First-principles data

Q: What does r2SCAN+rVV10 with HSE06 band edges give for rhombohedral RbSmSe2(10-11) grown on hexagonal ZnO(10-10) (remark: 4f levels left out)?
A: The valence offset (film less substrate) is 1.20 eV and the conduction offset (film less substrate) is 1.19 eV.

Q: What does r2SCAN+rVV10 give for rosiaite-type PbSb2O6(10-12) on top of cubic Si(100)?
A: The work of separation is 2.35 J/m², the shortest distance across is 1.67 Å and the interface dipole is 0.115 eV.

Task: estimate the r2SCAN+rVV10 result for hexagonal Mo2GaC(0001) on top of tetragonal MgF2(101), coincidence cell 4 (remark: this method failed a lab check: work of separation).
Answer: work of separation 1.14 J/m²

Task: estimate the r2SCAN+rVV10 result for Si-terminated X1 oxyorthosilicate-structured La2SiO5(010) covered by Ni(111).
Answer: spacing 1.90 Å

Q: What does r2SCAN+rVV10 give for CrB-type TaB(001) on top of rhombohedral GeSb2Te4(0001)?
A: The shortest distance across is 2.26 Å and the interface dipole is -0.756 eV.

Q: What does r2SCAN+rVV10 with HSE06 band edges give for P3121 Se(10-10) on I4/mmm Ba2ZrO4(001)?
A: The valence offset (film less substrate) is 1.32 eV and the conduction offset (film less substrate) is -1.72 eV.

Q: What does r2SCAN+rVV10 give for tetragonal FePt(101) on top of cubic YIr2(111)?
A: The work of separation is 3.80 J/m², the shortest distance across is 2.54 Å and the contact potential is 1.40 eV.

Task: estimate the r2SCAN meta-GGA result for the lanthanum yttrium nitride LaYN2 [P4/mmm, tetragonal].
Answer: energy given off on taking up solid Cu 0.00 eV per Cu atom and mass that the first step takes up as Cu 0.0 %

Q: What does r2SCAN+rVV10 give for fcc Al(111) on top of cubic SrTe(100) (remark: this method failed a lab check: work of separation)?
A: The work of separation is 0.571 J/m².

Q: What does r2SCAN+rVV10 give for fcc Ag(111) on top of rhombohedral RbNdSe2(0001)?
A: The shortest distance across is 3.49 Å and the interface dipole is 2.33 eV.

Q: What does r2SCAN+rVV10 give for Fddd Sc2S3(001) on P42/mmc PtS(101)?
A: The work of separation is 0.704 J/m², the shortest distance across is 2.49 Å and the interface dipole is -0.602 eV.

Task: estimate the r2SCAN+rVV10 with HSE06 band edges result for the InOCl/GeI2 vdW heterojunction (remark: this method failed a lab check: barrier for holes).
Answer: hole barrier from the lower sheet into the upper 2.48 eV

Task: estimate the r2SCAN meta-GGA result for ScFe6Ga6 [Immm].
Answer: strain at the best simple match to Si(111) 21.1 %

Task: estimate the r2SCAN+rVV10 result for hexagonal MoS2(0001) on top of cubic AlAs(110).
Answer: work of separation 0.250 J/m², shortest distance across 3.45 Å and interface dipole 0.141 eV

Q: What does r2SCAN+rVV10 give for fcc Pt(111) on top of SnSe(100) (Pnma)?
A: The shortest distance across is 2.57 Å and the interface dipole is 1.65 eV.

Q: What does r2SCAN+rVV10 with HSE06 band edges give for Fm-3m ThO2(111) on F-43m AlP(111)A, fit 2?
A: The valence offset (film less substrate) is -3.15 eV and the conduction offset (film less substrate) is 0.612 eV.

Task: estimate the r2SCAN+rVV10 result for orthorhombic Bi2GeO5(100) on top of M'-GdTaO4(001).
Answer: work of separation 1.94 J/m², shortest distance across 2.16 Å and interface dipole -0.626 eV

Q: What does r2SCAN+rVV10 give for cubic RbF(100) on top of rhombohedral NaHoS2(10-14)?
A: The work of separation is 0.729 J/m², the shortest distance across is 2.24 Å and the interface dipole is -3.43 eV.

Task: estimate the r2SCAN+rVV10 with HSE06 band edges result for Fm-3m Ag(100) on Pm-3m KHgF3(100) (remark: this method failed a lab check: a barrier's change between two metals on one substrate).
Answer: electron barrier 0.899 eV and hole barrier 1.27 eV

Task: estimate the r2SCAN+rVV10 result for cubic TiC(100) on top of cubic LuNiSb(100).
Answer: shortest distance across 1.81 Å and interface dipole 0.941 eV

Q: What does r2SCAN+rVV10 with HSE06 band edges give for a fcc Au(100)/SnSe(010) (Cmcm) stack (remark: this method failed a lab check: a barrier's change between two metals on one substrate)?
A: The electron barrier is 0.252 eV and the hole barrier is 0.237 eV.

Q: What does r2SCAN+rVV10 give for hexagonal GaN(0001)B on top of hexagonal WSe2(0001), coincidence cell 2?
A: The shortest distance across is 3.33 Å.

Task: estimate the r2SCAN+rVV10 result for R-3c Ni3C(01-12) on Fm-3m Au(111), fit 2.
Answer: work of separation 3.11 J/m², shortest distance across 2.45 Å and contact potential -0.371 eV

Task: estimate the r2SCAN+rVV10 with HSE06 band edges result for R-3m PtCoO2(11-20) on Fm-3m PbTe(100) (remark: this method failed a lab check: a barrier's change between two metals on one substrate).
Answer: hole barrier 0.635 eV

Q: What does r2SCAN+rVV10 give for Fd-3m LaMg2(111) on Cmcm Ta3N5(001) (remark: this method failed a lab check: work of separation)?
A: The work of separation is 2.91 J/m².

Task: estimate the r2SCAN+rVV10 with HSE06 band edges result for cubic BeS(110) grown on tetragonal CuInSe2(110).
Answer: valence offset (film less substrate) -1.51 eV and conduction offset (film less substrate) 1.82 eV

Task: estimate the r2SCAN+rVV10 result for orthorhombic SiS2(010) on top of cubic GaAs(100).
Answer: work of separation 0.309 J/m², shortest distance across 3.08 Å and interface dipole -0.673 eV

Task: estimate the r2SCAN+rVV10 with HSE06 band edges result for a hexagonal C(0001)/monoclinic ScTaO4(010) stack (remark: this method failed a lab check: a barrier's change between two metals on one substrate).
Answer: electron barrier 2.33 eV and hole barrier 3.46 eV

Task: estimate the r2SCAN+rVV10 result for cubic YZn(110) on top of tetragonal CuBSe2(101), coincidence cell 2 (remark: this method failed a lab check: work of separation).
Answer: work of separation 1.99 J/m²

Task: estimate the r2SCAN+rVV10 with HSE06 band edges result for an orthorhombic NiGe(101)/InSe(0001) (P-6m2) stack (remark: this method failed a lab check: a barrier's change between two metals on one substrate).
Answer: electron barrier -0.0270 eV and hole barrier 1.13 eV

Task: estimate the r2SCAN+rVV10 result for cubic InAs(110) on top of cubic GaN(110).
Answer: work of separation 1.29 J/m², shortest distance across 2.23 Å and interface dipole -0.0769 eV

Task: estimate the r2SCAN+rVV10 result for hexagonal Mg(0001) on top of cubic RbCaF3(100), coincidence cell 2.
Answer: shortest distance across 2.03 Å and interface dipole 2.19 eV